First-principles data

With PET-OMAD-S (machine-learned potential), we obtain for Y2HfN3 in I4/mmm a lowest optical phonon at the zone centre (negative if imaginary) of 143.7 cm⁻¹.